First-principles data

Compound & Symmetry & Case & Theory & Remark & Result \\
\hline
ruthenium antimonide (Ru$_{3}$Sb$_{2}$) & P$\bar{3}$m1 & - & DFT (PBEsol) & without LO-TO splitting & maximum zone-center phonon frequency (no LO-TO splitting) 247 cm⁻¹ \\
Ba2PtSe & P4/mmm & - & DFT (PBEsol) & - & B$_{0}$ 41 GPa \\
B5N2As3 & R3m & - & r2SCAN meta-GGA & - & lowest zone-center optical phonon frequency (negative if imaginary) 94.53 cm⁻¹ \\
3R-tantalum disulfide & - & +1% (0001) biaxial strain & r2SCAN+D3(BJ) & - & electronic density of states near the Fermi level (within about 0.2 eV) 0.774 states/eV per atom; avg. Fermi velocity v$_{F}$ 2.593 10⁵ m/s; strain energy E$_{s}$ 3.346 meV atom⁻¹; ⟨σ$_{∥}$⟩ (tension positive) 2.707 GPa \\